## C8H20AuF6N4P (space group C2/m, monoclinic)
r2SCAN+D3(BJ) results
remark: doubtful
harmonic average of the effective mass of holes over crystal directions: 3.745 m₀